Calculations on a Ga atom (with a share of the trapped electrons; neighbours O at 1.97, 1.99, 1.99, 2.11 and 2.24 Å; nearest metal Ga at 2.67 Å; 1.61 Å from the defect) at an O vacancy (charge 0; the missing O was bonded to 3 Ga; nearest metals Ga at 1.5 Å, Ga at 1.6 Å, Ga at 2.2 Å, Ga at 3.4 Å and Ga at 3.5 Å) in non-crystalline Ga$_{2}$O$_{3}$ with HSE06 on r2SCAN geometries (remark: such values missed their lab check; a learned potential made the glass; the sign means little, as η is near 1) yield a ⁷¹Ga quadrupolar coupling constant C_Q of -11.9 MHz and an EFG asymmetry parameter η of 0.90.
With r2SCAN meta-GGA, we obtain for a Ga atom (bonded to 5 O; 3.91 Å from the defect) at an O vacancy (charge 0; the missing O was bonded to 2 In, 1 Ga and 1 Zn; nearest metals In at 2.0 Å, In at 2.1 Å, Ga at 2.4 Å, Zn at 2.4 Å and In at 3.2 Å) in non-crystalline InGaZnO$_{4}$ (remark: such values missed their lab check; a learned potential made the glass) a ⁷¹Ga quadrupolar coupling constant C_Q of 10.4 MHz and an EFG asymmetry parameter η of 0.43.
With r2SCAN with semicore states, we obtain for a Ga atom (bonded to 5 O at 1.86 to 2.28 Å) in a-In–Ga–Zn–O with cation ratio In:Ga:Zn = 1:4:1 (pristine structure from quench run 1) (remark: such values missed their lab check; a learned potential made the glass) a ⁷¹Ga quadrupolar coupling constant C_Q of -10.6 MHz.
With HSE06 on r2SCAN geometries, we obtain for a Ga atom (bonded to 5 O; 3.75 Å from the defect) at an O vacancy (charge 0; the missing O was bonded to 1 In and 2 Ga; nearest metals In at 1.6 Å, Ga at 1.7 Å, Ga at 2.1 Å, Ga at 3.5 Å and Ga at 3.7 Å) in amorphous In-Ga-Zn oxide (In:Ga:Zn = 1:2:1) (remark: such values missed their lab check; a learned potential made the glass) a ⁷¹Ga quadrupolar coupling constant C_Q of 15.4 MHz.
With HSE06 on r2SCAN geometries, we obtain for a Ga atom (bonded to 4 O; 3.84 Å from the defect) at an O vacancy holding two H (charge +2; as one H on metal and a hydroxyl; the missing O was bonded to 1 In, 1 Ga and 1 Zn; nearest metals Ga at 1.8 Å, Zn at 2.1 Å, In at 2.1 Å, Ga at 3.0 Å and Zn at 3.6 Å) in amorphous In-Ga-Zn oxide (In:Ga:Zn = 2:1:1) (remark: such values missed their lab check; a learned potential made the glass; includes a lasting rearrangement of the glass; the sign means little, as η is near 1) a ⁷¹Ga quadrupolar coupling constant C_Q of -9.7 MHz.
With HSE06 on r2SCAN geometries, we obtain for a Ga atom (bonded to 4 O; 2.80 Å from the defect) at interstitial H (charge +1; as a hydroxyl; nearest metals Zn at 2.3 Å, Ga at 2.4 Å, Ga at 2.8 Å, Zn at 3.0 Å and Zn at 3.1 Å) in amorphous Ga-Zn-O with Ga:Zn = 1:2 (remark: such values missed their lab check; a learned potential made the glass; includes a lasting rearrangement of the glass) a ⁷¹Ga quadrupolar coupling constant C_Q of 7.6 MHz.
Calculations on a Ga atom (bonded to 4 O; 3.62 Å from the defect) at an O vacancy holding two H (charge +2; as one H on metal and a hydroxyl; the missing O was bonded to 1 In and 3 Zn; nearest metals Zn at 2.0 Å, Zn at 2.0 Å, In at 2.1 Å, Zn at 2.4 Å and Zn at 3.6 Å) in a-In–Ga–Zn–O with cation ratio In:Ga:Zn = 1:1:2 with HSE06 on r2SCAN geometries (remark: such values missed their lab check; a learned potential made the glass; the sign means little, as η is near 1) yield a ⁷¹Ga quadrupolar coupling constant C_Q of -18.6 MHz.
With r2SCAN meta-GGA, we obtain for a Ga atom (with a share of the trapped electrons; neighbours O at 1.88, 1.91 and 2.11 Å; nearest metal Ga at 2.44 Å; 1.47 Å from the defect) at an O vacancy (charge 0; the missing O was bonded to 3 Ga; nearest metals Ga at 1.5 Å, Ga at 1.8 Å, Ga at 2.1 Å, Ga at 3.2 Å and Ga at 3.5 Å) in amorphous In-Ga oxide (In:Ga = 1:5) (remark: such values missed their lab check; a learned potential made the glass; the sign means little, as η is near 1) a ⁷¹Ga quadrupolar coupling constant C_Q of -34.0 MHz and an EFG asymmetry parameter η of 0.95.
With r2SCAN meta-GGA, we obtain for a Ga atom (bonded to 4 O; 3.28 Å from the defect) at interstitial H (charge -1; as H on metal; nearest metals In at 1.7 Å, Ga at 2.5 Å, Ga at 2.6 Å, Ga at 3.3 Å and Ga at 3.3 Å) in amorphous In-Ga-Zn oxide (In:Ga:Zn = 2:2:1) (remark: such values missed their lab check; a learned potential made the glass; the structure isn't a minimum in HSE06; usually not the lowest form at this charge) a ⁷¹Ga quadrupolar coupling constant C_Q of 17.9 MHz and an EFG asymmetry parameter η of 0.73.
With HSE06 on r2SCAN geometries, we obtain for a Ga atom (bonded to 4 O; 3.61 Å from the defect) at an O vacancy holding one H (charge -1; as H on metal; the missing O was bonded to 2 Ga and 2 Zn; nearest metals Ga at 1.4 Å, Ga at 1.7 Å, Ga at 2.1 Å, Ga at 3.0 Å and Ga at 3.6 Å) in amorphous Ga-Zn oxide (Ga:Zn = 5:1) (remark: such values missed their lab check; a learned potential made the glass; metals trap two of the electrons, and in HSE06 such forms are almost never as stable as charge +1; the sign means little, as η is near 1) a ⁷¹Ga quadrupolar coupling constant C_Q of -7.5 MHz.
With r2SCAN meta-GGA, we obtain for a Ga atom (bonded to 4 O; 3.81 Å from the defect) at an O vacancy (charge +2; the missing O was bonded to 1 In and 2 Ga; nearest metals Ga at 1.9 Å, In at 2.5 Å, Ga at 2.7 Å, In at 3.4 Å and Ga at 3.5 Å) in amorphous In-Ga-O with In:Ga = 1:1 (remark: such values missed their lab check; a learned potential made the glass; includes a lasting rearrangement of the glass) a ⁷¹Ga quadrupolar coupling constant C_Q of 22.6 MHz and an EFG asymmetry parameter η of 0.84.
With LAK on r2SCAN geometries, we obtain for a Ga atom (bonded to 4 O; 2.43 Å from the defect) at an O vacancy holding one H (charge -1; as H on metal; the missing O was bonded to 3 Ga; nearest metals Ga at 1.4 Å, In at 2.1 Å, Zn at 2.4 Å, Ga at 3.3 Å and Ga at 3.4 Å) in amorphous In-Ga-Zn oxide (In:Ga:Zn = 1:3:2) (remark: such values missed their lab check; a learned potential made the glass; metals trap two of the electrons, and in HSE06 such forms are almost never as stable as charge +1; the sign means little, as η is near 1) a ⁷¹Ga quadrupolar coupling constant C_Q of 21.0 MHz.
With r2SCAN meta-GGA, we obtain for a Ga atom (bonded to 5 O; 2.84 Å from the defect) at interstitial H (charge +1; as a hydroxyl; nearest metals In at 2.5 Å, In at 2.7 Å, In at 2.7 Å, Ga at 2.8 Å and Ga at 2.9 Å) in amorphous In-Ga oxide (In:Ga = 3:1) (remark: such values missed their lab check; a learned potential made the glass; includes a lasting rearrangement of the glass) a ⁷¹Ga quadrupolar coupling constant C_Q of 11.9 MHz and an EFG asymmetry parameter η of 0.16.
Calculations on a Ga atom (with a share of the trapped electrons; neighbours O at 1.88, 1.92 and 1.93 Å; nearest metal Zn at 2.35 Å; 3.33 Å from the defect) at interstitial H (charge -1; as a hydroxyl; nearest metals Ga at 2.4 Å, Zn at 2.4 Å, Ga at 2.7 Å, Ga at 2.9 Å and Ga at 2.9 Å) in amorphous Ga-Zn-O with Ga:Zn = 2:1 with LAK on r2SCAN geometries (remark: such values missed their lab check; a learned potential made the glass; metals trap two of the electrons, and in HSE06 such forms are almost never as stable as charge +1; includes a lasting rearrangement of the glass) yield a ⁷¹Ga quadrupolar coupling constant C_Q of -29.6 MHz and an EFG asymmetry parameter η of 0.19.
With r2SCAN meta-GGA, we obtain for a Ga atom (bonded to 4 O at 1.84 to 1.90 Å) in a-In–Ga–Zn–O with cation ratio In:Ga:Zn = 3:1:1 (pristine structure from quench run 2) (remark: such values missed their lab check; a learned potential made the glass) a ⁷¹Ga quadrupolar coupling constant C_Q of -13.6 MHz and an EFG asymmetry parameter η of 0.51.
Calculations on a Ga atom (bonded to 4 O; 3.76 Å from the defect) at an O vacancy holding two H (charge 0; as two H on metals; the missing O was bonded to 2 In and 2 Ga; nearest metals Ga at 1.7 Å, Ga at 2.2 Å, In at 2.4 Å, In at 2.4 Å and Zn at 3.6 Å) in amorphous In-Ga-Zn oxide (In:Ga:Zn = 4:2:3) with LAK on r2SCAN geometries (remark: such values missed their lab check; a learned potential made the glass) yield a ⁷¹Ga quadrupolar coupling constant C_Q of -6.3 MHz.